Calculated properties

CuPdO2 in Pmna / r2SCAN / electron mass (along b) 1.8 m_e / electron mass (along a) 1.9 m_e / electron mass (along c) 3.4 m_e
ScBaKF6 in P-31c / r2SCAN / electron mass (in the ab plane) 0.79 m_e / electron mass (along c) 0.64 m_e
Tl3KCs2Br6 in C2/m / r²SCAN+rVV10 / electron mass (along b) 0.43 m_e / electron mass (at 3° from the normal to the ab plane) 0.93 m_e / electron mass (at 3° from a) 8.8 m_e
Bi3Mg3La in R-3 / r²SCAN+rVV10 / electron mass (in the ab plane) 0.39 m_e / electron mass (along c) 8.2 m_e
rhombohedral cesium lead trifluoride / r2SCAN / electron mass (in the ab plane) 1.1 m_e / electron mass (along c) 0.76 m_e
CoGdH3 in Cmcm / r2SCAN / electron mass (along a) 0.50 m_e / electron mass (along b) 0.51 m_e / electron mass (along c) 1.1 m_e
BaGaSnH in P3m1 / r2SCAN / electron mass (in the ab plane) 0.036 m_e / electron mass (along c) 0.38 m_e
CdCe2N2Te2 in P4_2/nmc / r2SCAN / electron mass (in the ab plane) 11 m_e / electron mass (along c) 40 m_e
C20H26MnN4O12S2 in P-1 / r²SCAN+rVV10 / electron mass (at 2° from a) 16 m_e
KCeGaS4 in P21/m / r²SCAN+rVV10 / electron mass (along a) 18 m_e / electron mass (along b) 32 m_e
CaInP in Pnma / r²SCAN+rVV10 / electron mass (along a) 0.76 m_e / electron mass (along b) 0.79 m_e / electron mass (along c) 1.4 m_e
W2BiLiO8 in P2/c / r2SCAN / electron mass (at 8° from the normal to the bc plane) 1.4 m_e / electron mass (along b) 1.7 m_e / electron mass (at 8° from c) 3.0 m_e
YScO3 in P63cm / r2SCAN / electron mass (in the ab plane) 0.66 m_e
K3AgNp2S6 in C2/m / r²SCAN+rVV10 / electron mass (along a) 5.8 m_e / electron mass (along b) 27 m_e
Rb2CuBr2Cl4 in I4/mmm / r²SCAN+rVV10 / electron mass (in the ab plane) 4.1 m_e / electron mass (along c) 0.31 m_e
kyawthuite (BiSbO4) in C2/c / r2SCAN / electron mass (at 5° from the normal to the ab plane) 0.45 m_e / electron mass (along b) 0.65 m_e / electron mass (at 5° from a) 4.3 m_e
alpha-germanium(IV) nitride / r2SCAN / electron mass (in the ab plane) 0.27 m_e / electron mass (along c) 0.26 m_e
MnCmGeO5 in P-1 / r²SCAN+U / electron mass (at 4° from c) 1.3 m_e / electron mass (at 26° from [110]) 5.5 m_e / electron mass (at 10° from [1−10]) 27 m_e
GaMnLa3Se7 in P6_3 / r²SCAN+rVV10 / electron mass (in the ab plane) 10 m_e / electron mass (along c) 1.9 m_e
PaMgSbO6 in P-31c / r2SCAN / electron mass (in the ab plane) 11 m_e / electron mass (along c) 4.3 m_e
ordered InI0.2Cl0.8 in C2/m / r²SCAN+rVV10 / electron mass (at 8° from a) 0.23 m_e / electron mass (along b) 0.41 m_e / electron mass (at 8° from the normal to the ab plane) 0.64 m_e
ordered In0.5Al0.5Cl2 in Pnma / r²SCAN+rVV10 / electron mass (along a) 0.67 m_e / electron mass (along b) 1.5 m_e / electron mass (along c) 1.6 m_e
VCr2Na3O6 in C2/m / r²SCAN+U / electron mass (along b) 2.1 m_e / electron mass (at 8° from [101]) 3.3 m_e / electron mass (at 4° from [10−1]) 9.4 m_e
Al5AuTe8 in P-42m / r²SCAN+rVV10 / electron mass (in the ab plane) 0.44 m_e / electron mass (along c) 0.70 m_e